Computed values

[dielectric-dependent r²SCAN hybrid on r²SCAN geometries] Si [Fd-3m], Cr on Si's site at the 30° Shockley partial, Burgers vector 1/6⟨112⟩, line along ⟨110⟩, glide plane (111), core structure: glide set, with its core atoms paired along the line, one defect per 15.4 Å of line (remark: the same calculation in r2SCAN missed its lab check): binding energy to the dislocation (positive if they attract, Fermi level at mid-gap, charge -1 at the core and 0 in the bulk) = 0.59 eV
[dielectric-dependent r²SCAN hybrid on r²SCAN geometries] SiC [P63mc], As on Si's site at the Si core of the Frank partial of vacancy type, 4H polytype, Burgers vector 1/4[0001], line along ⟨11-20⟩, fault plane (0001), lowest core structure found, one defect per 12.3 Å of line (remark: the same calculation in r2SCAN missed its lab check in Si): binding energy to the dislocation (positive if they attract, charge +1) = 1.02 eV